{"formula": "cubic SrTiO3 (Pm-3m) with W on 12.5% of the Ti sites (2.1×10²¹ cm⁻³)", "case": "periodic array of neutral dopants, at the undoped r2SCAN lattice, no spin-orbit coupling", "xc": "LAK on r²SCAN geometries", "remark": "not checked against measurements", "number of free electrons per dopant": 2}